| crystal | method | result |
|---|---|---|
| sample 4 of the Si0.5Ge0.5/amorphous Ti0.33(Si,Ge)0.67 junction with Si replaced by As at site 3 of plane 1 (neighbour shell of 2 Ti, 2 Ge and 2 Si) | HSE06 + spin-orbit coupling | segregation energy E_seg from the bulk -0.608 eV; change in n-type Schottky barrier height -0.0914 eV |
| In for Si in plane 2 (site 3, with 4 Si as neighbours) at a contact of amorphous Ti0.33Si0.67 on Si, sample 4 | HSE06 (our DFT code, unrelaxed) | segregation energy E_seg from the bulk -0.721 eV; change in n-type Schottky barrier height 0.636 eV |
| In for Si in plane 2 (site 4, with 2 Hf and 4 Si as neighbours) at a contact of amorphous Hf0.50Si0.50 on Si, sample 3 | r²SCAN (VASP, relaxed) | segregation energy E_seg from the bulk -1.64 eV; change in n-type Schottky barrier height 0.0921 eV; change in volume relative to the undoped structure 4.79 Å³ |
| tin incorporated in the film on the silicon site surrounded by 7 titanium and 1 silicon atoms (site 9) in sample 1 of silicon contacted with amorphous Ti0.62Si0.38 | PET-MAD (a learned potential, unrelaxed) | segregation energy E_seg from the bulk 0.388 eV |